Compound	System	Theory	Remark	Initial-state contribution to the O 1s binding energy shift from the average over O atoms in the defect-free film [eV]	Initial-state O 1s core-level binding energy shift relative to the same atom in the defect-free structure [eV]
melt-quenched amorphous InGaZnO₄ (quench rate 270 K/ps)	O atom (of a hydroxyl; neighbours Zn at 1.98 Å (which has 4 O), Zn at 1.99 Å (5 O), In at 2.13 Å (5 O); H at 1.030 Å; 1.03 Å from the defect) at interstitial H (charge +1; as a hydroxyl; nearest metals Zn at 2.4 Å, Zn at 2.5 Å, Zn at 2.6 Å, Ga at 2.6 Å and In at 2.6 Å)	r2SCAN meta-GGA	not checked against measurements; a learned potential made the glass; without the cell's charged background, about 0.2 eV higher per unit of positive charge; with the core hole its sign may differ	0.46	0.91